| Crystal | Space group | Functional | Result |
|---|---|---|---|
| KTl(CN)₄ | I4₁/a | DFT (r2SCAN) | V_zz(K) -0.25 ×10²¹ V/m²; potassium electric field gradient (EFG) asymmetry parameter 0.00; magnitude of the K quadrupole coupling constant 0.368 MHz; highest K NQR frequency 0.184 MHz; V_zz(Tl) 0.38 ×10²¹ V/m²; thallium electric field gradient (EFG) asymmetry parameter 0.00 |
| LaRhGeSi | P2₁/m | DFT (r2SCAN) | V_zz(Ge) -10.1 ×10²¹ V/m²; germanium electric field gradient (EFG) asymmetry parameter 0.64; magnitude of the Ge quadrupole coupling constant 47.7 MHz; highest Ge NQR frequency 7.68 MHz; V_zz(Si) -2.73 ×10²¹ V/m²; silicon electric field gradient (EFG) asymmetry parameter 0.44 |
| RbP₁₁ | P2₁/m | r2SCAN+rVV10 | V_zz(Rb) -3.93 ×10²¹ V/m²; rubidium electric field gradient (EFG) asymmetry parameter 0.61; magnitude of the Rb quadrupole coupling constant 12.7 MHz; highest Rb NQR frequency 6.73 MHz |
| La₈Mg | I4/mmm | DFT (r2SCAN) | V_zz(Mg) 0.25 ×10²¹ V/m²; magnesium electric field gradient (EFG) asymmetry parameter 0.00; magnitude of the Mg quadrupole coupling constant 1.19 MHz; highest Mg NQR frequency 0.358 MHz |